Computed values

DFT-r2SCAN run on Cd4P7Te (space group P1), close pair finished: lattice constant a = 7.572 Å, lattice constant b = 7.706 Å, lattice constant c = 10.14 Å, shortest distance between the two Te atoms = 3.554 Å
r2SCAN+D3(BJ) run on triclinic Sn₂NbS₅Se (space group #1) finished: lattice constant a = 3.593 Å, lattice constant b = 5.918 Å, lattice constant c = 9.918 Å
DFT-r2SCAN run on hexagonal Zn₃Ni₂Zr (space group #191) finished: lattice constant a = 4.880 Å, lattice constant c = 4.067 Å
DFT-r2SCAN run on tetragonal Cu₃PSe₄ (space group #121), Sn at the P position, 1 of 5 replaced finished: lattice constant a = 5.519 Å, lattice constant c = 10.94 Å, mean distance from the doped site to its 4 nearest neighbours = 2.556 Å, change in volume per atom = 1.873 %